DFT results

* Sc2SeP (R-3m): MACE-MPA-0 (machine-learned potential) bulk elastic modulus 80 GPa
* ordered ZnSn0.5Ge0.5N2 (Pc): PBEsol bulk elastic modulus 162 GPa
* Mn3W3Si2 (R32): PBEsol bulk elastic modulus 285 GPa
* HgP2 (I4122): PET-MAD-S 1.6 (machine-learned potential) bulk elastic modulus 42 GPa
* Sc2As (P4/nmm): LDA bulk elastic modulus 99 GPa
* NbRhPb (F-43m): PBEsol bulk elastic modulus 161 GPa
* ordered AlAs0.75Sb0.25 (P-4m2): PET-OMAD-S (machine-learned potential) bulk elastic modulus 61 GPa
* Na2AgBi (Cmcm): SevenNet-0 (machine-learned potential) bulk elastic modulus 21 GPa
* BaZnGa (P63/mmc): PET-OMat-S (machine-learned potential) bulk elastic modulus 32 GPa
* Pd2AlSn3 (Pn-3m): PBEsol bulk elastic modulus 98 GPa
* SrTiNb2O8 (C2/m): SevenNet-0 (machine-learned potential) bulk elastic modulus 51 GPa
* EuLaPd2Sb2 (P-3m1): PET-OMat-S (machine-learned potential) bulk elastic modulus 64 GPa
* Sr2AgGa (Amm2): MACE-MPA-0 (machine-learned potential) (remark: doubtful: it relaxed to a cell whose proportions differ from the given one's by over 8%) bulk elastic modulus 24 GPa
* Mn2Mo (I4/mmm): PET-OMat-S (machine-learned potential) bulk elastic modulus 165 GPa
* ZnNiO2 (Pmmm): PBEsol bulk elastic modulus 204 GPa
* Y2SnS4 (C2/m): MACE-MPA-0 (machine-learned potential) bulk elastic modulus 50 GPa